Task: estimate the LAK on r2SCAN geometries result for a Zn atom (neighbours O at 1.89, 1.92, 1.99 and 2.14 Å; nearest metal Zn at 2.73 Å; 2.5 Å from the defect) at an O vacancy holding two H (charge +1; as two H on metals; the missing O was bonded to 1 In and 3 Zn; nearest metals Zn at 1.8 Å, In at 2.0 Å, Zn at 2.1 Å, Zn at 3.0 Å and Zn at 3.1 Å) in amorphous InGaZnO4 of low density (4.75 g/cm³) (remark: a learned potential made the glass; the structure isn't a minimum in HSE06; this form is never the stable one in HSE06).
Answer: s-channel spin population in the atom's projector augmented-wave sphere -0.002 electrons, p-orbital spin population in the atom's PAW sphere -0.003 electrons and net spin of d character in the atom's projector augmented-wave sphere 0.005 electrons